r²SCAN+rVV10 predicts that As substituting for Si at the coincidence interface of B20 CoSi(001) with two sheets of graphene (solute on the most open Si site, 0.77 nm² per solute atom, 4:15 surface-cell match, 15° rotation, graphene strain 0.8% and -3%) (remark: not checked against measurements; an idealized interface, with no sites tried inside the graphene; r2SCAN probably overstates its magnetism; may not be fully relaxed; the host has moments that may be an artifact; the interface was relaxed in a higher electronic state) has a segregation energy E_seg (zero: solute substituting in bulk CoSi, negative: bound) of -1.59 eV. r²SCAN predicts that Ru substituting for Co at the coincidence interface between O-terminated α-quartz SiO2(0001) and B20 CoSi(001) (solute replacing the most open Co atom, one per 1.54 nm², 8:7 surface-cell coincidence, 0° rotation, strain on SiO2 2.9% and 1.8%) (remark: not checked against measurements; an idealized interface, with no sites tried inside the SiO2; the partner has distorted; r2SCAN probably overstates its magnetism; the host has moments that may be an artifact; the interface was relaxed in a higher electronic state) has a segregation energy E_seg (zero: solute substituting in bulk CoSi, negative: bound) of -0.24 eV.